DFT results

When WTaMo4 in Cmmm is calculated with PET-MAD-S 1.6 (machine-learned potential), the bulk modulus is 195 GPa.
We ran LAK on MoAl2 in Cmcm and found that its formation energy is -0.37 eV/atom.